{"compound": "H₂ adsorbed on the I-precovered (4.9 nm⁻²), Al/Rh-terminated RhAl(110) surface", "system": "1.01 nm² of surface per periodic cell", "method": "rev-vdW-DF2", "total net Bader charge summed over the adsorbate atoms [e]": -0.01, "adsorption-induced work function change [eV]": 0.03, "upper end of the adsorbate's harmonic vibrational spectrum [1/cm]": 2409}
{"compound": "Sn-segregated W(001)/TiN(001) coincidence interface", "system": "Γ = 1/0.80 atoms/nm², 8:9 interface supercell, twisted by 45°, TiN lattice strained -0.2% and -0.2%", "method": "RPBE", "remark": "not checked against measurements; an idealized interface, with no sites tried inside the TiN", "minimum segregation energy over all sites, relative to a substitutional site in bulk W (negative if bound) [eV]": -1.80}
{"compound": "non-crystalline In-Zn oxide of metal composition In:Zn = 1:3", "system": "hydroxyl's O at interstitial H (charge -1; with two electrons trapped on metals)", "method": "r²SCAN", "remark": "such values missed their lab check; a learned potential made the glass; most sites may ionize in a larger cell; most sites include a lasting rearrangement of the glass; most sites are probably less stable than at charge +1", "average magnitude of C_Q = e²qQ/h for ¹⁷O across 29 sites [MHz]": 5.06, "¹⁷O C_Q magnitude (min of 29 sites) [MHz]": 1.89, "¹⁷O C_Q magnitude (max of 29 sites) [MHz]": 7.11, "1σ dispersion in the magnitude of C_Q (e²qQ/h) for ¹⁷O over 29 sites [MHz]": 1.31, "¹⁷O C_Q magnitude (mean of the 3 sites with 2 In and 1 Zn neighbors) [MHz]": 4.57, "¹⁷O C_Q magnitude (mean of the 14 sites with 1 In and 2 Zn neighbors) [MHz]": 4.86}
{"compound": "ferroelectric orthorhombic hafnia", "system": "C substituting for O complexed with C substituting for O, charge +1, spin 1/2, on the O site with 4 Hf at a mean 2.18 Å and the O site with 4 Hf at a mean 2.18 Å, about C1 symmetry, nucleus: Hf with 6 O at 2.02 to 2.26 Å and 1 C at 2.43 Å, 2.43 Å from the atom with the most spin", "method": "PBEsol on HSE06 geometries", "remark": "the electron may be partly the host's own", "spin density integrated over the atom's Voronoi cell [electrons]": 0.012}
{"compound": "amorphous phase of La₂O₃", "system": "reaction La-O + H2 → La-H + H-O of one molecule with one La-O bond, reaction at one typical 2.31 Å bond, where the attacked La has 5 O ligands and the departing O binds 4 La at 98°, 103° and 124° to that bond", "method": "r²SCAN on r²SCAN+rVV10 geometries", "remark": "not checked against measurements; a learned potential made the glass; other bonds change too; the search is unsure in glasses with a metal", "pre-reaction complex (PRC) formation energy from the free gas molecule and the empty glass host [eV]": 0.70}
{"compound": "F-covered amorphous SiO₂ (4.1 F nm⁻²)", "system": "band of the Si-F stretch of F bonded to Si (4 modes per cell), cell covering 1.5 square nanometres", "method": "r²SCAN+rVV10", "remark": "one small patch, and a learned potential made the glass", "mean length of the bonds involved in the stretch [Å]": 1.571, "Cartesian force constant of the bonded pair projected onto the bond axis [eV/Å²]": 33.4}
{"compound": "amorphous In-Ga-Zn oxide (In:Ga:Zn = 1:2:1)", "system": "Zn atom (bonded to 4 O at 1.87 to 2.12 Å), defect-free, quenched sample 8", "method": "r²SCAN", "remark": "such values missed their lab check; a learned potential made the glass", "⁶⁷Zn quadrupole coupling C_Q (eQV_zz/h) [MHz]": -22.9, "asymmetry parameter η of the electric field gradient tensor": 0.86}
{"compound": "an O vacancy with 2 N in place of 2 O beside it near the interface of amorphous SiO2 on β-Ga2O3(-201)", "system": "1.0 Å into the β-Ga2O3 from interface 1", "method": "HSE", "remark": "one site in one model; involves a charge at which two N have bonded as N2 or its anion; includes a wider rearrangement of the stack; not checked against measurements", "passivation reaction energy (negative if exothermic) exchanging atoms with N2 molecules and O2 molecules (Fermi level at mid-gap of β-Ga2O3) [eV]": 6.16}
{"compound": "indium(III) phosphide", "space_group": "F4̄3m, cubic", "system": "Cu_i at the In core of the full 60° dislocation, Burgers vector 1/2⟨110⟩, line along ⟨110⟩, glide plane (111), core structure: glide set, with a 5/7 ring and a single period, one defect per 16.7 Å of line", "method": "HSE06 on r²SCAN geometries", "remark": "not checked against measurements; includes the potential of a charged line, which depends on the cell", "core-site defect level (+1/-1) above bulk E_v [eV]": 0.99}
{"compound": "amorphous InGaZnO₄ surface with 6.9 OH groups per nm²", "system": "band of the Ga-O stretch of OH bonded to Ga and Mo (one mode per cell) at the reacting site before the step O-H* + O-MoO2Cl* → (O)2MoO2* + HCl (earlier: MoO2Cl2 binds at O-H and loses Cl as HCl), cell covering 1.2 square nanometres", "method": "GGA-PBEsol", "remark": "such values missed their lab check in r2SCAN+rVV10; one small patch, and a learned potential made the glass", "harmonic normal-mode frequency [1/cm]": 568}
{"compound": "a-In–Ga–Zn–O with cation ratio In:Ga:Zn = 2:1:2", "system": "nearest metal to an H on metal at an O vacancy holding one H (charge +1)", "method": "LAK on r²SCAN geometries", "remark": "such values missed their lab check; a learned potential made the glass; some sites include a lasting rearrangement of the glass", "⁶⁷Zn nuclear quadrupole coupling constant C_Q (mean absolute value, 8 sites with Zn in that position) [MHz]": 21.7, "⁶⁷Zn NMR quadrupolar coupling magnitude abs(C_Q), lowest of 8 Zn sites [MHz]": 16.3, "maximum magnitude of the ⁶⁷Zn quadrupolar coupling constant C_Q over 8 sites where that atom is Zn [MHz]": 28.4, "1σ width of the distribution of zinc-67 quadrupolar coupling (C_Q) magnitudes over 8 Zn sites [MHz]": 4.4, "gallium-71 quadrupolar coupling magnitude C_Q averaged across 9 sites where the atom is gallium [MHz]": 15.3, "smallest magnitude of the ⁷¹Ga quadrupole coupling constant C_Q over 9 sites where the metal is Ga [MHz]": 6.8}
{"compound": "Si(111) surface with each topmost Si atom capped by a single OH", "system": "etch step (*Si)3Si(OH) + HF(g) + HF(g) → (*Si)3SiF + HF(g) + H2O(g) (HF replacing OH, with a second HF as the proton's relay), computational cell spanning 1.15 nm² in the surface plane", "method": "HSE06-D3(BJ)//r²SCAN+rVV10 with a ωB97M-V cluster correction", "remark": "not checked against measurements", "E(slab with both reactants co-adsorbed) − E(slab) − ΣE(isolated molecules) [eV]": -1.50, "overall reaction energy (isolated reactants to isolated products) [eV]": -0.30, "reaction energy from separated reactants to adsorbed products [eV]": -1.55, "energy change on desorption of both gaseous product molecules [eV]": 1.25}